According to r²SCAN, the Mg(Ti)–Hᵢ center in anatase TiO₂ (charge -1, atom: Mg with 6 O at 1.99 to 2.13 Å, part of the defect) has a Bader charge of Mg (ground state) of 1.69 e.

According to r²SCAN, substitutional Mg on the Ru sublattice at an anti-phase boundary on (112) in RuAl (Pm3̄m) (R = 1/2[111̄], after in-plane sliding away from the ideal structure) has a Bader charge of Mg (on the site nearest the fault plane) of 1.58 e, a distance from Mg to its nearest atom (on the site nearest the fault plane) of 2.596 Å, a Bader charge of Mg (far from the fault) of 1.57 e, a distance from Mg to its nearest atom (far from the fault) of 2.708 Å and a relaxation volume (far from the fault) of 5.6 Å³.

According to r²SCAN, Ga(Mg) in MgO (charge +1, atom: Mg with 6 O at 2.08 to 2.20 Å, 4.2 Å from the defect) has a Bader charge of Mg (ground state) of 1.68 e and a change in the Bader charge of Mg (from the perfect crystal) of 0.01 e.

At the r²SCAN level, Mg interstitial in a-Ta₅₀N₃₂O₁₈ (geometry-optimized from the largest cavities, site average) (remark: a learned potential made the glass) shows a Bader charge of Mg (at the easiest hop's saddle) of 1.73 e, a Bader volume of Mg (at the easiest hop's saddle) of 5.8 Å³, a magnetic moment of Mg (at the easiest hop's saddle) of 0.0 μB and a distance from Mg to its nearest atom (at the easiest hop's saddle) of 1.94 Å.

At the r2SCAN+rVV10 level, 1T-HfS₂ monolayer, free-standing, with adjacent upper-face and lower-face S vacancies at minimum separation and one Mg atom (adatom at its binding site) shows a Bader charge of Mg of 0.91 e, a Hirshfeld moment of Mg of 0.10 μB, a net spin moment of 0 μB, a shortest Mg-S distance of 2.53 Å and a shortest Mg-Hf distance of 3.01 Å.

According to r²SCAN, Mg substituting for In at the I1 intrinsic stacking fault on (0001) in InN (P6₃mc) (q = -1) has a Bader charge of Mg (on the site nearest the fault plane) of 1.70 e, a distance from Mg to its nearest atom (on the site nearest the fault plane) of 2.106 Å, a Bader charge of Mg (far from the fault) of 1.70 e and a distance from Mg to its nearest atom (far from the fault) of 2.106 Å.

At the r2SCAN+rVV10 level, one Mg atom on free-standing monolayer h-BN with a single B vacancy (where it lands) shows a Bader charge of Mg of 1.70 e, a Hirshfeld moment of Mg of 0.02 μB, a net spin moment of 1 μB and a shortest Mg-N distance of 1.90 Å.

According to r²SCAN, Mg on Hf's site next to a vacancy of O in HfZrO4 (Pc) (polar orthorhombic phase, Hf and Zr in alternate (001) planes, charge -2, on the O site with 2 Hf at 2.13 to 2.25 Å and 2 Zr at 2.13 to 2.26 Å, atom: Mg with 6 O at 2.05 to 2.22 Å, part of the defect) (remark: the vacancy's electrons may be shared out unevenly) has a Bader charge of Mg (ground state) of 1.70 e.

At the r²SCAN level, an interstitial Mg atom in organosilicate glass (SiCOH) with a single methyl group per Si (charge state q = +1, lowest-energy site per supercell, averaged over supercells) (remark: the glass is a bond-switching model) shows a Bader charge of Mg of 1.09 e and a net spin moment of 1 μB.

At the r²SCAN level, Mg interstitial in a-GeO₂ (in charge state +2, mean value across supercells) (remark: a learned potential made the glass) shows a Bader charge of Mg (at the transition state of migration) of 1.79 e, a net spin moment (at the transition state of migration) of 0 μB, a distance from Mg to its nearest atom (at the transition state of migration) of 2.00 Å and a strain energy of the glass (at the transition state of migration) of 2.17 eV.

At the r²SCAN level, Mg hopping between interstitial positions in CoSi₂ (Fm3̄m) shows a Bader charge of Mg (at the transition state) of 1.63 e, a magnetic moment of Mg (at the transition state) of 0.0 μB, a relaxation volume (at the transition state) of 18.8 Å³, a shortest Mg-Si distance (at the transition state) of 2.46 Å and a shortest Mg-Co distance (at the transition state) of 2.59 Å.

At the r2SCAN+rVV10 level, one Mg atom on a substrate-free 1T-PtSe₂ single layer with an isolated Se vacancy in the upper atomic plane of Se (adsorption geometry, approach from the underside) shows a Bader charge of Mg of 1.61 e, a Hirshfeld moment of Mg of 0.00 μB, a net spin moment of 0 μB, a shortest Mg-Se distance of 2.45 Å and a shortest Mg-Pt distance of 2.50 Å.